Computed values

| crystal | symmetry | case | theory | spectral weight on magnetic ions normalised to the total at the poorer edge of the DMFT energy gap, assigned 0 if there is no gap or a broad band sets it [%] |
|---|---|---|---|---|
| Ni8Sn | I4/mmm | double counting: fixed, kelvin: 600 | PBEsol+DMFT at 600 K with a fixed double counting | 0.0 |
| Ni2Pd4CuZn | I4/mmm | double counting: fixed, kelvin: 600 | PBEsol+DMFT at 600 K with a fixed double counting | 0.0 |
| Sr2CuTiO5 | P4/mmm | double counting: following, kelvin: 600 | PBEsol+DMFT at 600 K | 18 |
| Fe4TlSb12 | Im-3 | j: 0.41, double counting: fixed, kelvin: 600 | PBEsol+DMFT at 600 K with J = 0.41 eV and a fixed double counting | 0.0 |